Computed values

| Crystal | Symmetry | Method | Remark | Highest optical phonon frequency at Γ [cm⁻¹] |
|---|---|---|---|---|
| BiAsO4 | Pbcn | r2SCAN+D3(BJ) | without LO-TO splitting | 824 |